DFT results

| formula | space group | case | method | remark | result |
|---|---|---|---|---|---|
| monoclinic hafnium(IV) oxide | P2₁/c, No. 14 | defect pair of a Li interstitial and a Ti-for-Hf substitution, net spin 0 μB at charge +1 and 1 μB at charge 0 | DD-r2SCAN | such values missed their lab check | lattice relaxation energy in charge state +1, starting from the relaxed structure of charge state 0 1.05 eV; Huang–Rhys factor for lattice relaxation after the charge-state change 0 → +1, evaluated in charge state +1 24; accepting-mode phonon energy ħΩ for charge state +1, along the +1/0 configuration coordinate 37 meV; lattice relaxation energy in charge state 0, starting from the relaxed structure of charge state +1 1.17 eV; Huang–Rhys factor for lattice relaxation after the charge-state change +1 → 0, evaluated in charge state 0 28; accepting-mode phonon energy ħΩ for charge state 0, along the +1/0 configuration coordinate 36 meV |
| diamond cubic elemental silicon | Fd3̄m, No. 227 | defect pair of a N interstitial and a substitutional Bi atom, net spin 0 μB at charge +2 and 1 μB at charge +1 | r²SCAN | one charge would lose its carrier to a band; such values missed their lab check | lattice relaxation energy in charge state +2, starting from the relaxed structure of charge state +1 0.15 eV; Huang–Rhys factor for lattice relaxation after the charge-state change +1 → +2, evaluated in charge state +2 8.7; accepting-mode phonon energy ħΩ for charge state +2, along the +2/+1 configuration coordinate 17 meV; lattice relaxation energy in charge state +1, starting from the relaxed structure of charge state +2 0.11 eV; Huang–Rhys factor for lattice relaxation after the charge-state change +2 → +1, evaluated in charge state +1 6.6; accepting-mode phonon energy ħΩ for charge state +1, along the +2/+1 configuration coordinate 16 meV |
| θ-Al2O3 | C2/m | interstitial H, net spin 0 μB at charge +1 and 1 μB at charge 0 | r²SCAN | one charge is never the lowest (negative U); such values missed their lab check | lattice relaxation energy in charge state +1, starting from the relaxed structure of charge state 0 3.98 eV; Huang–Rhys factor for lattice relaxation after the charge-state change 0 → +1, evaluated in charge state +1 30; accepting-mode phonon energy ħΩ for charge state +1, along the +1/0 configuration coordinate 136 meV; accepting-mode phonon energy ħΩ for charge state 0, along the +1/0 configuration coordinate 73 meV |
| wurtzite zinc monoxide | P6₃mc, No. 186 | Bi-for-Zn substitution, net spin 1 μB at charge +2 and 0 μB at charge +1 | HSE | such values missed their lab check | lattice relaxation energy in charge state +2, starting from the relaxed structure of charge state +1 0.67 eV; Huang–Rhys factor for lattice relaxation after the charge-state change +1 → +2, evaluated in charge state +2 15; accepting-mode phonon energy ħΩ for charge state +2, along the +2/+1 configuration coordinate 39 meV; lattice relaxation energy in charge state +1, starting from the relaxed structure of charge state +2 0.72 eV; Huang–Rhys factor for lattice relaxation after the charge-state change +2 → +1, evaluated in charge state +1 16; accepting-mode phonon energy ħΩ for charge state +1, along the +2/+1 configuration coordinate 40 meV |
| rutile tin(IV) oxide | P4₂/mnm, No. 136 | Ag-for-Sn substitution, net spin 2 μB at charge -1 and 1 μB at charge -2 | r²SCAN | one charge would lose its carrier to a band; from an extrapolated curve; such values missed their lab check | lattice relaxation energy in charge state -2, starting from the relaxed structure of charge state -1 0.78 eV; Huang–Rhys factor for lattice relaxation after the charge-state change -1 → -2, evaluated in charge state -2 14 |
| zinc-blende ZnSe | F4̄3m, No. 216 | Ge-for-Zn substitution, net spin 0 μB at charge +2 and 1 μB at charge +1 | HSE | such values missed their lab check | lattice relaxation energy in charge state +2, starting from the relaxed structure of charge state +1 0.55 eV; Huang–Rhys factor for lattice relaxation after the charge-state change +1 → +2, evaluated in charge state +2 24; accepting-mode phonon energy ħΩ for charge state +2, along the +2/+1 configuration coordinate 22 meV; lattice relaxation energy in charge state +1, starting from the relaxed structure of charge state +2 0.58 eV; Huang–Rhys factor for lattice relaxation after the charge-state change +2 → +1, evaluated in charge state +1 28; accepting-mode phonon energy ħΩ for charge state +1, along the +2/+1 configuration coordinate 20 meV |
| HfZrO4 | Pc | Ta on Hf's site, net spin 0 μB at charge -3 and 1 μB at charge -4 | r²SCAN | one charge would lose its carrier to a band; from an extrapolated curve; such values missed their lab check | lattice relaxation energy in charge state -4, starting from the relaxed structure of charge state -3 0.73 eV; Huang–Rhys factor for lattice relaxation after the charge-state change -3 → -4, evaluated in charge state -4 40 |
| 3C-carborundum | F4̄3m, No. 216 | C monovacancy, net spin 0 μB at charge +2 and 1 μB at charge +1 | HSE | from an extrapolated curve; such values missed their lab check | lattice relaxation energy in charge state +1, starting from the relaxed structure of charge state +2 0.51 eV; Huang–Rhys factor for lattice relaxation after the charge-state change +2 → +1, evaluated in charge state +1 12 |